Computed values

When InPd<sub>2</sub>Sb in P2<sub>1</sub> (at the lattice parameters of Ni<sub>2</sub>InSb) is calculated with PBE, the average nearest-neighbor distance ⟨d<sub>NN</sub>⟩ is 2.624 Å and the average Pd-site bond length (7 nearest neighbors) is 2.711 Å.
When WVC<sub>2</sub> in P3m1 (at the lattice parameters of TaWC<sub>2</sub>) is calculated with PBEsol, the average nearest-neighbor distance ⟨d<sub>NN</sub>⟩ is 2.031 Å and the average V-site bond length (4 nearest neighbors) is 2.026 Å.